Calculated properties

Calculations on Mg₁₀SSe₈Te (Cm) with GGA-PBEsol yield a D_calc of 3.254 g/cm3, an average nearest-neighbor distance ⟨dNN⟩ of 2.554 Å, a cell parameter a of 29.94 Å, a b-axis length of 4.216 Å, a c-axis lattice parameter of 8.448 Å and a β (conventional cell) of 98.11 degrees. Calculations on BaCaNb₂O₆ (Imm2) with GGA-PBEsol yield a D_calc of 5.780 g/cm3, an average nearest-neighbor distance ⟨dNN⟩ of 2.141 Å, a cell parameter a of 5.688 Å, a b-axis length of 8.067 Å, a c-axis lattice parameter of 5.750 Å and an average distance from the Nb site to its 6 nearest neighbors of 2.023 Å. With GGA-PBE, we obtain for Al₂N₅Sc₂Y (C2/m) a D_calc of 4.561 g/cm3, an average nearest-neighbor distance ⟨dNN⟩ of 2.142 Å, a cell parameter a of 10.37 Å, a b-axis length of 3.111 Å, a c-axis lattice parameter of 7.726 Å and a β (conventional cell) of 117.8 degrees. When SiC (phase not stated) is measured, the density is 3.22 g/cm³ (whisker). With GGA-PBE, we obtain for rock-salt carborundum a D_calc of 3.995 g/cm3, an average nearest-neighbor distance ⟨dNN⟩ of 2.027 Å, a cell parameter a of 4.055 Å and a shortest interatomic distance involving Si of 2.027 Å. With GGA-PBE, we obtain for NbVCSi (P4/mmm) a D_calc of 5.869 g/cm3, an average nearest-neighbor distance ⟨dNN⟩ of 2.309 Å, a cell parameter a of 3.266 Å, a c-axis lattice parameter of 4.880 Å and an average distance from the V site to its 6 nearest neighbors of 2.353 Å. Calculations on NbS₃SeTi (P3m1) with PBE+D3(BJ) yield a D_calc of 4.588 g/cm3, an average nearest-neighbor distance ⟨dNN⟩ of 2.467 Å, a cell parameter a of 3.338 Å, a c-axis lattice parameter of 11.85 Å and an average distance from the Ti site to its 6 nearest neighbors of 2.437 Å. With GGA-PBEsol, we obtain for O₆Si₂Sn (C2) a D_calc of 3.531 g/cm3, an average nearest-neighbor distance ⟨dNN⟩ of 1.662 Å, a cell parameter a of 9.195 Å, a b-axis length of 4.871 Å, a c-axis lattice parameter of 5.688 Å and a β (conventional cell) of 90.71 degrees. With GGA-PBE, we obtain for FeMnO₆Y₂ (P4/mmm) a D_calc of 5.854 g/cm3, an average nearest-neighbor distance ⟨dNN⟩ of 2.042 Å, a cell parameter a of 3.781 Å, a c-axis lattice parameter of 7.633 Å and an average distance from the Y site to its 12 nearest neighbors of 2.682 Å. Calculations on CsRbTiBr3I3 (C2) with GGA-PBEsol yield a D_calc of 4.479 g/cm3, an average nearest-neighbor distance ⟨dNN⟩ of 2.869 Å, a cell parameter a of 10.75 Å, a b-axis length of 11.10 Å, a c-axis lattice parameter of 7.669 Å and a β (conventional cell) of 134.1 degrees. Calculations on NbO₈Si₂Y (I4̄m2) with GGA-PBE yield a D_calc of 4.485 g/cm3, an average nearest-neighbor distance ⟨dNN⟩ of 1.730 Å, a cell parameter a of 6.733 Å, a c-axis lattice parameter of 5.978 Å and an average distance from the Y site to its 8 nearest neighbors of 2.298 Å. Calculations on MoNb₂S₈Ti (Cm) with GGA-PBEsol yield a D_calc of 3.869 g/cm3, an average nearest-neighbor distance ⟨dNN⟩ of 2.318 Å, a cell parameter a of 14.44 Å, a b-axis length of 4.791 Å, a c-axis lattice parameter of 7.746 Å and a β (conventional cell) of 110.2 degrees. Calculations on In2NAs (Pmm2) with GGA-PBE yield a D_calc of 6.011 g/cm3, an average nearest-neighbor distance ⟨dNN⟩ of 2.381 Å, a cell parameter a of 3.997 Å, a b-axis length of 3.997 Å, a c-axis lattice parameter of 16.53 Å and an average distance from the N site to its 4 nearest neighbors of 2.272 Å. Experimentally, TiCu (amorphous) has a density of 6.25 g/cm³. With GGA-PBE, we obtain for B2 TiCu (Pm-3m) (started as CsCl type) a D_calc of 6.295 g/cm3, an average nearest-neighbor distance ⟨dNN⟩ of 2.673 Å, a cell parameter a of 3.086 Å and a shortest interatomic distance involving Cu of 2.673 Å. Calculations on HfO₆Sr₂Zr (Fm3̄m) with GGA-PBEsol yield a D_calc of 6.432 g/cm3, an average nearest-neighbor distance ⟨dNN⟩ of 2.226 Å, a cell parameter a of 8.236 Å and an average distance from the Hf site to its 6 nearest neighbors of 2.053 Å. Calculations on Mo₂S₈TaW (P3m1) with PBE+D3(BJ) yield a D_calc of 6.366 g/cm3, an average nearest-neighbor distance ⟨dNN⟩ of 2.418 Å, a cell parameter a of 3.190 Å, a c-axis lattice parameter of 24.07 Å and an average distance from the Ta site to its 6 nearest neighbors of 2.443 Å. Calculations on C₂Cu₃Ru₃Sc₂ (P4̄m2) with GGA-PBE yield a D_calc of 7.668 g/cm3, an average nearest-neighbor distance ⟨dNN⟩ of 2.161 Å, a cell parameter a of 4.047 Å, a c-axis lattice parameter of 8.037 Å and an average distance from the Cu site to its 2 nearest neighbors of 1.998 Å. Calculations on O₆PbTi₂Zr (R32) with GGA-PBE yield a D_calc of 6.709 g/cm3, an average nearest-neighbor distance ⟨dNN⟩ of 2.049 Å, a cell parameter a of 5.618 Å, a c-axis lattice parameter of 13.31 Å and an average distance from the Zr site to its 12 nearest neighbors of 2.732 Å. With GGA-PBEsol, we obtain for Sn₂Ti (I4/mcm) a D_calc of 7.348 g/cm3, an average nearest-neighbor distance ⟨dNN⟩ of 2.836 Å, a cell parameter a of 6.904 Å and an average distance from the Ti site to its 10 nearest neighbors of 2.862 Å. Calculations on AlPb₃ (P6̄m2) with GGA-PBE yield a D_calc of 9.363 g/cm3, an average nearest-neighbor distance ⟨dNN⟩ of 3.224 Å, a cell parameter a of 3.538 Å and an average distance from the Pb site to its 12 nearest neighbors of 3.484 Å. Calculations on NbSSe (P3̄m1) with PBE+D3(BJ) yield a D_calc of 5.871 g/cm3, an average nearest-neighbor distance ⟨dNN⟩ of 2.527 Å, a cell parameter a of 3.357 Å and a c-axis lattice parameter of 23.64 Å. As measured, Ti (Im-3m) has a density of 4.4 g/cm³ (β, bcc, high-temperature phase) and a = 3.32 Å (BCC, above 882 C). With GGA-PBE, we obtain for β-titanium a D_calc of 4.608 g/cm3, an average nearest-neighbor distance ⟨dNN⟩ of 2.819 Å, a cell parameter a of 3.255 Å and an average distance from the Ti site to its 8 nearest neighbors of 2.819 Å. Calculations on wurtzite SiGe (P63mc) with GGA-PBEsol yield a D_calc of 3.943 g/cm3, an average nearest-neighbor distance ⟨dNN⟩ of 2.393 Å, a cell parameter a of 3.900 Å, a c-axis lattice parameter of 6.441 Å and a shortest interatomic distance involving Si of 2.393 Å. Measurements on In (distorted cubic close-packed, I4/mmm) find a density of 7.29 g/cm³ (298 K). Calculations on indium metal (R3̄m) with GGA-PBE yield a D_calc of 6.899 g/cm3, an average nearest-neighbor distance ⟨dNN⟩ of 3.307 Å, a cell parameter a of 3.487 Å, a c-axis lattice parameter of 7.872 Å and an average distance from the In site to its 3 nearest neighbors of 3.307 Å. With GGA-PBE, we obtain for Ge₅N₈Si (F4̄3m) (+1.5% uniaxial strain along [001]) a D_calc of 5.969 g/cm3, an average nearest-neighbor distance ⟨dNN⟩ of 1.901 Å, a d_min(Si–first shell) of 1.833 Å, a longest Si–X distance (X = first-shell neighbor) of 1.833 Å and an average lateral strain of -0.418 %. As measured, Ga3O7P (R3m) has a density of 4.843 g/cm³ (trigonal, calculated from X-ray cell) and a = 7.885, c = 6.727 Å (trigonal). Calculations on Ga₃O₇P (R3m) with GGA-PBEsol yield a D_calc of 4.786 g/cm3, an average nearest-neighbor distance ⟨dNN⟩ of 1.718 Å, a cell parameter a of 7.916 Å, a c-axis lattice parameter of 6.755 Å and an average distance from the Ga site to its 4 nearest neighbors of 1.885 Å. As measured, Pd (Fm-3m) has a density of 12 g/cm³ (at STP) and a = 3.89 Å (cubic). Calculations on palladium with GGA-PBEsol yield a D_calc of 12.17 g/cm3, an average nearest-neighbor distance ⟨dNN⟩ of 2.738 Å, a cell parameter a of 3.873 Å and a shortest interatomic distance involving Pd of 2.738 Å. Calculations on Pd2AgRu (Fm-3m) with GGA-PBEsol yield a D_calc of 11.60 g/cm3, an average nearest-neighbor distance ⟨dNN⟩ of 2.697 Å, a cell parameter a of 6.228 Å and an average distance from the Ru site to its 8 nearest neighbors of 2.697 Å. With rev-vdW-DF2, we obtain for Mo₃O₅Se₄ (Amm2) a D_calc of 4.482 g/cm3, an average nearest-neighbor distance ⟨dNN⟩ of 2.010 Å, a cell parameter a of 3.228 Å, a b-axis length of 7.405 Å, a c-axis lattice parameter of 21.19 Å and an avg. 1NN shell distance (Mo site) of 1.845 Å. With PBE+D3(BJ), we obtain for 3C-germanium carbide a D_calc of 5.828 g/cm3, an average nearest-neighbor distance ⟨dNN⟩ of 1.986 Å, a cell parameter a of 4.586 Å and a shortest interatomic distance involving Ge of 1.986 Å. Experimentally, VSi2 (hexagonal, P6222) has a density of 4.7 g/cm³. Calculations on VSi2 (I4/mmm) with GGA-PBEsol yield a D_calc of 4.735 g/cm3, an average nearest-neighbor distance ⟨dNN⟩ of 2.543 Å, a cell parameter a of 3.113 Å, a c-axis lattice parameter of 7.752 Å and an average distance from the V site to its 10 nearest neighbors of 2.555 Å. With GGA-PBEsol, we obtain for Cd₄Ni (Im3̄m) a D_calc of 7.909 g/cm3, an average nearest-neighbor distance ⟨dNN⟩ of 2.588 Å, a cell parameter a of 5.976 Å and an average distance from the Cd site to its 2 nearest neighbors of 2.588 Å. Calculations on SeTe (C2) (C2 order with 33% unlike pairs) with GGA-PBEsol yield a D_calc of 5.890 g/cm3, an average nearest-neighbor distance ⟨dNN⟩ of 2.585 Å, a cell parameter a of 13.18 Å, a b-axis length of 4.305 Å, a c-axis lattice parameter of 7.280 Å and a β (conventional cell) of 122.2 degrees.